DFT results

Calculations on Cs2Zr(PO4)2 (space group P-3m1, No. 164) with r2SCAN meta-GGA yield a shear modulus of 20.8 GPa, a Young's modulus of 55.4 GPa, a Poisson ratio of 0.33, a density of 3.73 g/cm³, a hydrostatic bulk modulus of 50.6 GPa and a universal anisotropy index of 2.6.
Calculations on TiNiIrZn (space group F-43m, No. 216) with r2SCAN meta-GGA yield a mean Bader charge (Ti) of 1.53 e, a mean Bader charge (Ni) of -0.32 e, a mean Bader charge (Ir) of -1.51 e and a mean Bader charge (Zn) of 0.31 e.
Calculations on YGaSi (space group Imma, No. 74) with r2SCAN meta-GGA yield a states at the Fermi level of 0.22 per eV per atom.
Calculations on MnGeTeO6 (space group P-31c) with r2SCAN+U yield a hole mass (in the ab plane) of 15 m_e and a hole mass (along c) of 37 m_e.
Calculations on La2IrTe (space group R-3m, No. 166) with r2SCAN+rVV10 yield an electrons per atom (filled shells, La 5d) of 2.0, a band centre from the Fermi level (filled shells, La 5d) of -2.78 eV, an electrons per atom (filled shells, La 4f) of 0.2, a band centre from the Fermi level (filled shells, La 4f) of -2.18 eV, an electrons per atom (filled shells, Ir 5d) of 8.1 and a band centre from the Fermi level (filled shells, Ir 5d) of -2.43 eV.
With r2SCAN meta-GGA, we obtain for Ba2Pd6PtSb (space group C2/m, No. 12) an interband ε2 (0.5 eV) of 51, an interband ε2 (0.75 eV) of 36, an interband ε2 (1 eV) of 24, an interband ε2 (1.25 eV) of 23, an interband ε2 (1.5 eV) of 21 and an interband ε2 (2 eV) of 19.
With r2SCAN meta-GGA, we obtain for Hf3Tc2In (space group P4/mmm, No. 123) a field gradient Vzz (Tc) of 5.47 ×10²¹ V/m², a field gradient's asymmetry (Tc) of 0.00, a quadrupole coupling size (Tc) of 17.0 MHz, a highest NQR line (Tc) of 2.84 MHz, a field gradient Vzz (In) of -2.45 ×10²¹ V/m² and a field gradient's asymmetry (In) of 0.00.
Calculations on 1111-type CaFeAsF with r2SCAN meta-GGA yield a mean electron mass of 2.90 m_e.
With r2SCAN meta-GGA, we obtain for TaCr4Al (space group F-43m, No. 216) a field gradient Vzz (Ta) of 0.00 ×10²¹ V/m², a field gradient Vzz (Cr) of -3.09 ×10²¹ V/m², a field gradient's asymmetry (Cr) of 0.00, a quadrupole coupling size (Cr) of 11.2 MHz, a highest NQR line (Cr) of 5.61 MHz and a field gradient Vzz (Al) of 0.00 ×10²¹ V/m².
With r2SCAN+rVV10, we obtain for Cs2Ag2NpSe4 (space group C2/m, No. 12) a sizes of spin moments (with spin-orbit coupling, Np) of 2.93 μB.
Calculations on Sc4MgIr2Cu (space group R-3m) with r2SCAN meta-GGA yield a reflectance (450 nm) of 38 %, a reflectance (550 nm) of 38 %, a reflectance (633 nm) of 42 % and a reflectance (650 nm) of 42 %.
With r2SCAN+U, we obtain for Co3OF5 (space group P21, No. 4) a hole mass (along b) of 13 m_e.
Calculations on NpI2Br2 (space group P2/m) with r2SCAN+rVV10 yield a quadrupole coupling size (Br) of 97.6 MHz and a highest NQR line (Br) of 50.3 MHz.
With r2SCAN+U, we obtain for Mg2ZnNiO4 (space group P2/m, No. 10) a bulk over shear modulus of 1.70, a longitudinal sound speed of 7.90 km/s, a transverse sound speed of 4.54 km/s, a mean sound speed of 5.04 km/s, a Debye temperature of 712 K and a minimum lattice thermal conductivity of 2.1 W/(m K).
With r2SCAN+rVV10, we obtain for C14H9BrN2 (space group P21, No. 4) an electrons per atom (filled shells, C 2p) of 2.8, a band centre from the valence band top (filled shells, C 2p) of -4.81 eV, an electrons per atom (filled shells, H 1s) of 0.7, a band centre from the valence band top (filled shells, H 1s) of -5.72 eV, an electrons per atom (filled shells, N 2p) of 3.5 and a band centre from the valence band top (filled shells, N 2p) of -3.68 eV.
With r2SCAN meta-GGA, we obtain for Eu-151 Mossbauer data on EuPtCd (space group Pnma, No. 62) an isomer shift against EuF3 (Eu) of -6.1 mm/s, a quadrupole coupling (Eu) of 8.11 mm/s, a field gradient Vzz (Eu) of 6.45 ×10²¹ V/m² and a field gradient's asymmetry (Eu) of 0.26.
With r2SCAN meta-GGA, we obtain for MgNi4Cu (space group F-43m, No. 216) a site moments (Ni) of 0.44 μB.
Calculations on Sr2Mg7 (space group R-3m, No. 166) with r2SCAN meta-GGA yield a states at the Fermi level of 0.55 per eV per atom.
With r2SCAN meta-GGA, we obtain for YSc3Pd4 (space group P4/mmm, No. 123) a wavelength (dip in reflectance) of 410 nm and a reflectance (dip in reflectance) of 21 %.
Calculations on IBr2 (space group P-1, No. 2) with r2SCAN+rVV10 yield a mean Bader basin volume (I) of 34.2 Å³ and a mean Bader basin volume (Br) of 37.4 Å³.
Calculations on CsMgCrF6 (space group P312, No. 149) with r2SCAN+U yield an electron mass (in the ab plane) of 14 m_e.
With r2SCAN+rVV10, we obtain for RbScIn2Br6 (space group R-3, No. 148) a quadrupole coupling size (Sc) of 0.616 MHz, a highest NQR line (Sc) of 0.132 MHz, a field gradient Vzz (In) of -3.11 ×10²¹ V/m², a field gradient's asymmetry (In) of 0.00, a quadrupole coupling size (In) of 58.1 MHz and a highest NQR line (In) of 9.68 MHz.
Calculations on Ca3Rh4In4 (space group I-43m, No. 217) with r2SCAN meta-GGA yield a states at the Fermi level of 0.45 per eV per atom.
With r2SCAN meta-GGA, we obtain for La2Ga3Sn3 (space group Pmmm, No. 47) a unscreened plasma energy of free electrons of 5.49 eV, a least unscreened plasma energy over polarisations of 4.44 eV, a lowest plasmon of 13.45 eV, a plasmonic quality −ε1/ε2 at 633 nm of 0.73, a sunlight absorbed by an opaque piece of 28 % and a daylight through a 10 nm film of 18 %.
With r2SCAN+U shifted to the HSE06 gap, we obtain for K2FeF5 (space group Pnma, No. 62) an onset of direct absorption at 1 per μm of 5.27 eV, a theoretical onset above band gap of 0.04 eV, an onset of direct absorption at 10 per μm of 6.29 eV, a direct absorption at 589 nm of 0.00 per μm and an efficiency of an ideal solar cell 0.5 μm thick by direct absorption of 0.0 %.
With r2SCAN+rVV10, we obtain for C14H34B18CoOS4 (space group P1) a gap slope with pressure of -59.2 meV/GPa, a theoretical gap slope with log volume of 0.72 eV, a theoretical least direct gap slope with log volume of -0.71 eV and a hydrostatic bulk modulus of 12.2 GPa.
With r2SCAN meta-GGA, we obtain for VRh6Sb (space group P4/mmm, No. 123) an interband ε2 (3 eV) of 20 and an interband ε2 (5 eV) of 6.7.
With r2SCAN meta-GGA, we obtain for YNiAl4 (space group Cmcm, No. 63) a reflectance (450 nm) of 58 %, a reflectance (550 nm) of 57 %, a reflectance (633 nm) of 56 % and a reflectance (650 nm) of 57 %.
Calculations on Sr3Ca2Si2N6 (space group C2/c, No. 15) with r2SCAN shifted to the HSE06 gap yield an onset of direct absorption at 1 per μm of 3.48 eV, a theoretical onset above band gap of 0.61 eV, an onset of direct absorption at 10 per μm of 4.01 eV, a direct absorption at 589 nm of 0.00 per μm and an efficiency of an ideal solar cell 0.5 μm thick by direct absorption of 1.2 %.
With r2SCAN meta-GGA, we obtain for ScCu5Zn2 (space group P4/mmm, No. 123) a permittivity at 633 nm (ε1) of -8.4 and a permittivity at 633 nm (ε2) of 9.6.
Calculations on Ba4Mn2O7 (space group Cmce, No. 64) with r2SCAN+U yield a mean electron mass of 3.60 m_e.
Calculations on ScPtAl4 (space group Cmcm, No. 63) with r2SCAN meta-GGA yield a field gradient Vzz (Sc) of 3.27 ×10²¹ V/m², a field gradient's asymmetry (Sc) of 0.55, a quadrupole coupling size (Sc) of 17.4 MHz and a highest NQR line (Sc) of 3.61 MHz.